Rb₂Na₃CuAs₂ in No. 194 by r²SCAN+rVV10 -> enthalpy of formation -0.44 eV per atom
Ni₂CuZn₅ in No. 139 by DFT (r2SCAN) -> enthalpy of formation -0.16 eV per atom
Rb6IBr5 in C2/m by r²SCAN+rVV10 -> enthalpy of formation -1.93 eV per atom
Y₂IrAuGa₄ in No. 38 by DFT (r2SCAN) -> enthalpy of formation -0.80 eV per atom